Computed values

## V_O defect in the interface region of a-Al2O3 on a-InGaZn4O7, in the amorphous Al2O3, 0.4 Å away from interface 2
HSE06 results
remark: one site in one model; one charge is only metastable; a nearby site is lower; a lower state of another sort isn't counted; includes a wider rearrangement of the stack; an unsure charge correction; a lower structure may be missing; this method missed its lab check
transition level above valence band of amorphous InGaZn4O7 (+2/+1): 3.92 eV
transition level above valence band of amorphous InGaZn4O7 (+2/0): 3.07 eV